First-principles data

Calculations on the etch reaction CdF2(s) + 2 Hacac(g) → Cd(acac)2(g) + 2 HF(g) of bulk solid phase of CdF2 (Fm-3m) with RPBE//r2SCAN+rVV10 (remark: only r2SCAN+rVV10 has a lab check's verdict) yield a ΔE_overall per atom removed of 1.18 eV.

With rev-vdW-DF2, we obtain for CH3N adsorbed on Al/Cu-terminated η2-CuAl(001) (axes b < c < a) a net Bader charge of the adsorbate of -1.45 e, a work function change upon adsorption at one adsorbate per 1.23 nm² of 0.07 eV and a highest harmonic wavenumber of the adsorbate of 2950 cm^-1.

With r2SCAN ΔSCF on HSE06+D3(BJ) geometries, we obtain for a Mo atom (bonded to 5 S at 2.35 to 2.39 Å; 2.4 Å from the defect's centre; 3.0 Å into the monolayer MoS2 from the other interface) at an S vacancy (charge -1; spin moment 1 μB; 1.5 Å into the monolayer MoS2 from the interface) in a stack of amorphous SiO2 on monolayer MoS2 (remark: atoms' shifts narrowly missed their lab check; one small model of the interface; the mean of any spin-split line; includes a wider rearrangement of the stack; atoms move off their sites) a Mo 3d core-level binding-energy shift relative to the mean line inside the defect-free monolayer MoS2 of -0.79 eV.

With HISS, we obtain for the oxygen-vacancy–fluorine complex near the interface of Al2O3-capped GaN(0001) (1.1 Å inside the a-Al2O3 layer, measured from interface 2 with the N-face (000-1) of GaN) (remark: one site in one model; the defect moves or rebonds away from this site; not checked against measurements) a passivation reaction energy relative to F2 molecules, with the Fermi level at GaN midgap (negative if exothermic) of -6.31 eV and a reaction energy for defect + HF → passivated defect + 1/2 H2 (negative if exothermic), Fermi level at midgap of GaN of -3.27 eV.

With binary-encounter-Bethe (BEB) theory on G0W0 levels//ωB97X-D3(BJ), we obtain for gaseous Se(OH)(OtBu) (name: (tert-butoxo)(hydroxo)selenium) (remark: not checked against measurements) a total cross section for ionization by electron impact at 70 eV of 19.4 Å², a total cross section for ionization by electron impact at 100 eV of 19.0 Å², a total cross section for ionization by electron impact at 200 eV of 15.2 Å², a total cross section for ionization by electron impact at 500 eV of 8.94 Å² and a total cross section for ionization by electron impact at 1000 eV of 5.42 Å².

With binary-encounter-Bethe (BEB) theory on G0W0 levels//ωB97X-D3(BJ), we obtain for gaseous (SiMe2OMe)2O (name: 1,3-dimethoxytetramethyldisiloxane) (remark: not checked against measurements) a total cross section for ionization by electron impact at 100 eV of 29.1 Å², a total cross section for ionization by electron impact at 200 eV of 23.3 Å², a total cross section for ionization by electron impact at 500 eV of 13.7 Å² and a total cross section for ionization by electron impact at 1000 eV of 8.34 Å².

Calculations on the aqueous oxidation of the Ge-Ge bond of Ge(GeH3)(SiH3)(OH)-GeH3 (a cluster model of SiGe) by H2O2 (3 further explicit waters, etchant at 1 mol/L, an alternative to the lowest path found, multistep oxidation) with PBE0-D3(BJ)/SMD//B3LYP-D4 (remark: this method missed its lab check; ωB97M-V's barriers for Ge and SiGe are far above those from measured etch rates) yield a Gibbs free energy barrier at 25 °C (largest rise from the reactants or any preceding minimum) of 134.5 kJ/mol.

With DFT-HSE06, we obtain for S_O in wurtzite ZnO (spin-polarized, total moment 0 μB at charge state +2 and 1 μB at charge state +1) (remark: one charge is never the lowest (negative U); one vibration describes it poorly; such barriers missed their lab check, and real ones can be far lower) a classical barrier to hole trapping by the defect in charge state +1, from configuration-coordinate curves of 1.06 eV.

Calculations on the gas-phase dissociative ionization e⁻ + CuF(hfac) → CuF + hfac⁺ (rearranged) + 2 e⁻ (hfac: hexafluoroacetylacetonato) with PBE0-D3(BJ)//ωB97X-D3(BJ) (remark: not checked against measurements) yield a thermochemical threshold Eth(0 K) of 13.44 eV.

Calculations on the band of the C-C stretch of CH3 bonded to C (2 modes per cell) at the reacting site after the step O-H* + GaEt3 → O-GaEt2* + C2H6 on OH-covered monoclinic HfO2(-111) (2.3 terminal OH nm⁻², 2.3 bridging OH nm⁻²) (cell area 1.3 nm²) with DFT-PBEsol (remark: not checked against measurements; the product may have lower forms; rough, from few k-points) yield an IIR per cell (in-plane, x + y) of 19 km/mol.

Calculations on a C atom (in C8H23N2Si; bonded to 3 H and C; 4.0 Å above the adsorbate-free surface's top heavy atom; one of 2 alike) of reacted SiH2(NEt2)2 (turned into C8H23N2Si (with H from the slab, on Ru)) on Ru(0001) surface with a monolayer of hydrogen adsorbed at fcc hollow sites (surface coverage 0.63 nm⁻²) with PBEsol ΔSCF on r2SCAN+rVV10 geometries (remark: not checked against measurements; other products may be lower; the hole is probably overscreened in this small cell) yield a core-level C 1s binding-energy shift (relative to C bonded to 3 H and C in gaseous SiH2(NEt2)2, after adding the adsorbate-free surface's work function) of 0.51 eV.

Calculations on gaseous SiHFBrI (name: bromofluoroiodosilane) with binary-encounter-Bethe (BEB) theory on G0W0 levels//ωB97X-D3(BJ) (remark: not checked against measurements) yield an electron energy E_max at peak ionization cross section of 65 eV.

Calculations on Al_Zn in zinc-blende ZnSe (F-43m, cubic) (most stable geometry for each charge state) with DFT-HSE06 (remark: not checked against measurements) yield a change in defect formation energy at -1.5% volumetric strain under hydrostatic deformation, charge state +1, Fermi level at the VBM of 18 meV, a change in defect formation energy at +1.5% volumetric strain under hydrostatic deformation, charge state +1, Fermi level at the VBM of -17 meV, a change in defect formation energy at -2% biaxial strain in the (001) plane for charge state +1, with the Fermi level at the VBM of 80 meV, a change in defect formation energy at +2% biaxial strain in the (001) plane for charge state +1, with the Fermi level at the VBM of 78 meV, a formation energy change ΔE_form at the VBM for defect charge +1 (uniaxial stress ∥ [110], -1% strain) of 50 meV and a formation energy change ΔE_form at the VBM for defect charge +1 (uniaxial stress ∥ [110], +1% strain) of 20 meV.

With r2SCAN+rVV10 on r2SCAN geometries, we obtain for the recoil ejection of Mo from the surface of S/Mo(100) at a coverage of 7.6 atoms/nm² (0 K, 0.79 nm² cell, Mo kicked outward along the normal, 9 Mo-Mo and 4 Mo-S bonds to the surface, 1.25 Å below the topmost atom) (remark: the same calculation in r2SCAN missed its lab check on differences between elements' cohesive energies) a rigid dissociation energy for loss of neutral Mo (no atoms relaxed) of 7.20 eV.

Calculations on Bi diffusion along the Σ5 (310)[001] symmetric tilt grain boundary in fcc Cu with DFT-r2SCAN (remark: this method missed its lab check) yield an Em^[001] (Bi interstitial/interstitialcy) of 1.50 eV and an Em^[1-30] (Bi interstitial/interstitialcy) of 1.67 eV.

Calculations on a Ga atom (bonded to 6 O; to 5 O without the defect; 3.49 Å from the defect) at interstitial H (charge -1; as a hydroxyl; nearest metals Ga at 2.4 Å, In at 2.7 Å, In at 2.8 Å, Ga at 3.0 Å and Ga at 3.1 Å) in non-crystalline In-Ga oxide of metal composition In:Ga = 1:1 with DFT-r2SCAN (remark: such values missed their lab check; a learned potential made the glass; it may ionize in a larger cell; metals trap two of the electrons, and in HSE06 such forms are almost never as stable as charge +1) yield a nuclear quadrupole coupling constant C_Q of ⁷¹Ga of -23.4 MHz and an asymmetry parameter of the nuclear quadrupole interaction of 0.34.

Calculations on CH3CH2O adsorbed on Rh(111) precovered with 3.0 PF3 per nm² (1.01 nm² cell) with optB88-vdW//rev-vdW-DF2 (remark: the same calculation in rev-vdW-DF2 missed its lab check on clean surfaces) yield a formation energy E_f with respect to gaseous CH4, H2O and H2 of 0.97 eV and a change in E_ads with respect to the pristine surface (positive = less strongly bound) of -0.13 eV.

Calculations on the aqueous oxidation of the Si-H bond of SiF3-H by ClO⁻ (3 further explicit waters, etchant at 1 mol/L, multistep oxidation) with PBE0-D3(BJ)/SMD//B3LYP-D4 (remark: this method missed its lab check; no saddle was found, so a constrained structure stands in for it) yield a Gibbs energy of activation Δ‡G for TS1 measured from the isolated reactants (formation of the Si-O bond, 25 °C) of 31.9 kJ/mol.

Calculations on Bi_Y in cubic Y2O3 (at the Y site with 6 O neighbors (average distance 2.28 Å), spin moment 1 μB in the -3 charge state and 0 μB in the -4 charge state) with HISS (remark: one charge is never the lowest (negative U); it has rearranged away from the named sites; the same atoms are lower as another defect; this method missed its lab check) yield a (-4/-3) thermodynamic transition level above the valence band edge of 5.85 eV and a (-4/-3) thermodynamic transition level below the conduction band edge of 0.57 eV.

Calculations on the reaction Si-H* + Zr(NEtMe)4 → Si-NEtMe* + ZrH(NEtMe)3 (ligand's swap with surface hydrogen) on H/Si(100)-(2×1) with one H at each end of every dimer (1.18 nm² supercell) with RPBE//r2SCAN+rVV10 (remark: not checked against measurements) yield an adsorption energy prior to reaction (negative values indicate binding) of 0.65 eV, an energy of reaction ΔEr (reactants and products both separated) of 0.80 eV, an energy of reaction with all products still adsorbed, relative to the isolated reactants of 1.94 eV and a desorption energy of the gas-phase product of -1.15 eV.

Calculations on Cr_Zr in ZrSi2 (Cmcm, orthorhombic) with PBEsol on r2SCAN geometries yield an atomic magnetic moment of chromium of 1.93 μB.

Calculations on gaseous CoCl2(OMe2) (name: dichloro(dimethyl ether)cobalt) with G0W0@ωB97X-D3(BJ)//ωB97X-D3(BJ) (remark: not checked against measurements) yield an EB of occupied level 25 (numbered from the HOMO, degenerate levels grouped) of 15.6 eV, an EB of occupied level 26 (numbered from the HOMO, degenerate levels grouped) of 17.8 eV, an EB of occupied level 27 (numbered from the HOMO, degenerate levels grouped) of 17.9 eV, an EB of occupied level 28 (numbered from the HOMO, degenerate levels grouped) of 18.2 eV, an EB of occupied level 29 (numbered from the HOMO, degenerate levels grouped) of 22.8 eV and an EB of occupied level 30 (numbered from the HOMO, degenerate levels grouped) of 22.8 eV.

Calculations on a Mn_Ga-Zn_Ga pair in wurtzite GaN (P63mc, hexagonal) (most stable geometry for each charge state) with DD-r2SCAN (remark: not checked against measurements) yield a minimum principal component of the elastic dipole tensor, charge state +1, Fermi level at the valence band maximum (positive for expansion) of -1.7 eV, a median eigenvalue of Pij for q = +1 and EF = Ev (positive = lattice expansion) of 1.5 eV and a maximum principal elastic dipole, charge +1, EF − E_VBM = 0 (positive for expansion) of 1.5 eV.

Calculations on migration of the sulfur interstitial in wurtzite BeO (P63mc, hexagonal) (path: the lowest for long-range travel along one line, charge +2) with DFT-HSE06 (remark: a rival form or path lies close; not checked against measurements) yield a ΔP_min, lowest principal value of the transition-state elastic dipole tensor less the orientational average of the ground-state one (P > 0 for expansion) of -5.3 eV, an intermediate principal value of the saddle-point elastic dipole tensor relative to the orientation-averaged ground state (positive = expansive) of 2.5 eV and a ΔP_max, largest principal elastic dipole of the transition state after subtracting the orientation-averaged ground-state dipole (positive for dilatation of the crystal) of 9.6 eV.